According to HSE06 hybrid DFT, Mg2HgSe2Te (space group Cm) has a volume of 29.5 Å³ per atom.
At the TPSS level, VRu3 (space group Pm-3m) shows a volume of 13.5 Å³ per atom.
At the HSE06 hybrid DFT level, Pb2SeS3 (space group Pma2) shows a volume of 24.5 Å³ per atom.
At the EAM (force field) level, Co6PtPd (space group P4/mmm) (+1.2% uniaxial strain along [110]) shows a volume of 12.1 Å³ per atom.